Calculated properties

Calculations on Gd16Si7O36(AsO4) [P1] with r²SCAN yield a rigidity modulus of 57 GPa and a Young's modulus of elasticity of 150 GPa. Calculations on LiCaAlN2 [P-1] with r²SCAN yield a rigidity modulus of 98 GPa and a Young's modulus of elasticity of 231 GPa. With r²SCAN, we obtain for Fe5Pt2 [I4/mmm] a rigidity modulus of 53 GPa and a Young's modulus of elasticity of 146 GPa. With r²SCAN, we obtain for trilead tetraoxide [P-421c] a rigidity modulus of 19 GPa and a Young's modulus of elasticity of 48 GPa.